Within r²SCAN, GaBNP in Pmn2_1 is found to have an elastic Debye temperature of 788.5 K.
Within SevenNet-0 (machine-learned potential), Nb2VSnO8 (niobium vanadium tin oxide) in Imm2 is found to have an elastic Debye temperature of 475.9 K.
Within GGA-PBEsol, LuYO3 (lutetium yttrium oxide) in Cm is found to have an elastic Debye temperature of 396.4 K.
Within GGA-PBE, Mg2CdZnO4 (magnesium cadmium zinc oxide) in Amm2 is found to have an elastic Debye temperature of 367.8 K.
intermetallic Zn3Pb in Pm-3m was studied in GGA-PBE, where its elastic Debye temperature equals 104.0 K.
Within GGA-PBEsol, ordered In0.6Ga0.4Sb in C2 (remark: doubtful) is found to have an elastic Debye temperature of 198.1 K.
Within GGA-PBE, CsRbO6Cl2 in R3m is found to have an elastic Debye temperature of 147.6 K.
Li3AgC2O6 in P1 was studied in SevenNet-0 (machine-learned potential), where its elastic Debye temperature equals 327.6 K.
Within PET-MAD-S 1.6 (machine-learned potential), SnGe3Si2N8 in Pm is found to have an elastic Debye temperature of 587.4 K.
Ge3Si3N8 in R-3m was studied in GGA-PBE, where its elastic Debye temperature equals 963.0 K.
ordered GeTe0.25Se0.75 in R3m was studied in GGA-PBEsol, where its elastic Debye temperature equals 265.0 K.
Within r²SCAN+rVV10, SnPb3Te4 (tin lead telluride) in Pm-3m is found to have an elastic Debye temperature of 195.3 K.